Calculated properties

zinc-blende InP (F-43m), Mg on In's site next to P on In's site, charge -1, C1 symmetry, local vibrational mode: the 3rd highest of 14 found about its light atoms
functional: r²SCAN
remark: further local modes may be missing
²⁴Mg → ²⁶Mg isotope shift of the harmonic frequency (defect Mg atom substituted): -6.0 cm^-1